First-principles data

Formula; Space group; Method; Result
trigonal Pa2 Se6 Sr1; P-31m; r2SCAN+rVV10; "shortest Pa–Se bond length 2.76 angstrom; shortest Sr–Se bond length 3.13 angstrom"
cubic Au2 Cu1 Mn1; Fm-3m; r2SCAN meta-GGA; "shortest Cu–Au bond length 2.72 angstrom; shortest Mn–Au bond length 2.72 angstrom"
monoclinic Nb4 Ni1 Ru5; C2/m; r2SCAN meta-GGA; "shortest Nb–Ru bond length 2.58 angstrom; shortest Nb–Ni bond length 2.64 angstrom; shortest Ni–Ru bond length 2.67 angstrom"
monoclinic La2 Rb3 Sm1 Te6; C2/m; r2SCAN+rVV10; "shortest Sm–Te bond length 3.16 angstrom; shortest La–Te bond length 3.24 angstrom; shortest Rb–Te bond length 3.62 angstrom"
SrCu3Zr4O12; Im-3; r2SCAN meta-GGA; "shortest Cu–O bond length 1.98 angstrom; shortest Zr–O bond length 2.10 angstrom; shortest Sr–O bond length 2.75 angstrom"
orthorhombic Ir3 Rh3 Sc2; Pmmm; r2SCAN meta-GGA; "shortest Ir–Ir bond length 2.75 angstrom; shortest Sc–Rh bond length 2.75 angstrom; shortest Rh–Ir bond length 2.76 angstrom"
orthorhombic Cl3 Rb1 Sn1; Pnma; r2SCAN+rVV10; "shortest Sn–Cl bond length 2.50 angstrom; shortest Rb–Cl bond length 3.26 angstrom"
orthorhombic Ag1 Cu1 I2; Pmn21; r2SCAN+rVV10; "shortest Cu–I bond length 2.59 angstrom; shortest Ag–I bond length 2.79 angstrom"
orthorhombic F3 O1 Tc1; P212121; r2SCAN meta-GGA; "shortest Tc–O bond length 1.81 angstrom; shortest Tc–F bond length 1.84 angstrom"
V8Mo; I4/mmm; r2SCAN meta-GGA; "shortest V–V bond length 2.57 angstrom; shortest V–Mo bond length 2.62 angstrom"
Hf6P2N; C2/m; r2SCAN meta-GGA; "shortest Hf–N bond length 2.21 angstrom; shortest Hf–P bond length 2.64 angstrom"
rhombohedral Mg4 N8 Nb3 Ta1; R-3m; r2SCAN meta-GGA; "shortest Ta–N bond length 2.15 angstrom; shortest Nb–N bond length 2.17 angstrom; shortest Mg–N bond length 2.20 angstrom"
Zr2Rh3Pd3; Pmmm; r2SCAN meta-GGA; "shortest Zr–Rh bond length 2.76 angstrom; shortest Rh–Pd bond length 2.78 angstrom; shortest Pd–Pd bond length 2.79 angstrom"
orthorhombic Sc1 Zr4; Imma; r2SCAN meta-GGA; "shortest Zr–Zr bond length 2.86 angstrom; shortest Sc–Zr bond length 3.16 angstrom"
K4MnF6; R-3c; r2SCAN+U; "shortest Mn–F bond length 2.13 angstrom; shortest K–F bond length 2.58 angstrom"
monoclinic Cr1 Li4 S8 U3; C2/m; r2SCAN meta-GGA; "shortest Cr–S bond length 2.53 angstrom; shortest Li–S bond length 2.59 angstrom; shortest U–S bond length 2.73 angstrom"